Calculated properties

Within HSE06-D3(BJ) on r²SCAN+rVV10 geometries, one CH4 molecule on free-standing 1L h-BN with a double-ring V10 pore, its 8 pore-edge atoms each carrying one H (relaxed defect asymmetric between its two sides, one designated the upper) (remark: r2SCAN+rVV10 missed its lab check on the few such cases measured; partly strain, at r2SCAN+rVV10's lattice constant) is found to have a barrier to pass through the sheet from its deepest physisorption well of 0.58 eV.